DFT results

Task: estimate the DFT-HSE06 result for hexagonal Ag₃CuIn₃ (101̄0) (space group P6₃/mmc) (14.4 Å slab).
Answer: calculated band gap 0.00 eV

Task: estimate the BLYP result for orthorhombic AgBaSi (100) (space group Immm) (8.9 Å slab) (remark: doubtful).
Answer: density of states within about 0.2 eV of the Fermi level 0.678 states/eV per atom

Task: estimate the DFT-r2SCAN result for Hf2ZrNiPd3As4 (space group Cm).
Answer: volume 19.4 Å³/atom

Task: estimate the r2SCAN+SOC result for a neutral vacancy on the Pt sublattice (V_Pt) (site 4 of 5) in tetragonal AgPt₁₂Zn₃ (space group P4/mmm) (32-atom simulation cell, with respect to the elemental phases) (remark: doubtful: it includes the strain energy of another functional's geometry).
Answer: defect formation energy 0.89 eV

Q: What does optB88-vdW give for trigonal BiF₆HgNa (space group P3)?
A: The calculated widest gap near the Fermi level is 3.169 eV and the calculated gap between filled and empty levels is 3.169 eV.

Task: estimate the SevenNet-l3i5 (machine-learned potential) result for monoclinic CdMg₃O₈Sn₂ (space group Pm).
Answer: volume 12.1 Å³/atom

Q: What does sX-LDA give for rhombohedral LaNaSe₂ (space group R3̄m)?
A: The calculated band gap is 2.47 eV.

Task: estimate the rev-vdW-DF2 result for tetragonal HfNb₅Ta₄ (101) (space group P4/mmm) (12.9 Å slab).
Answer: work function 3.97 eV

Q: What does WC give for orthorhombic HgMg₂Te₄Zn (space group Pmm2)?
A: The hole mass (harmonic mean over directions) is 0.262 m_e and the energy of mixing from HgZn3Te4 and HgMg3Te4 in the Pmm2 structure is 7.026 meV/atom.

Q: What does DFT-r2SCAN give for neutral Mo on the Sn site (Mo_Sn) (9-fold site) in tetragonal MoSn₅ (space group I4/mcm) (24-atom simulation cell, Mo-rich chemical potentials)?
A: The defect formation energy is 2.14 eV.

Q: What does mTASK give for monoclinic O₅Sc₆ (010) (space group C2/m) (4.7 Å slab)?
A: The work function is 2.15 eV.

Task: estimate the r2SCAN+D3(BJ) result for orthorhombic PdSiTi (010) (space group Pnma) (5.6 Å slab).
Answer: surface energy 2.77 J/m2